Simulation summary

DFT-r2SCAN gives Ag3S4TiTl in P-43m a one-third of the trace of the high-frequency dielectric tensor of 5.755, a long-wavelength index of refraction (isotropic average) of 2.399 and a n_e − n_o of 0.000. DFT-HSE06 gives CuNbO3 in C2/m an average distance between Nb and its 6 nearest neighbours of 2.000 Å.